First-principles data

Q: What does PBEsol give for RbCdCl3 (P63/mmc) (remark: doubtful)?
A: The m_h* (harmonic average over directions) is 1.139 m₀.

Q: What does r2SCAN give for triclinic BaB2SiS6 (#1) (remark: doubtful)?
A: The m_h* (harmonic average over directions) is 2.595 m₀.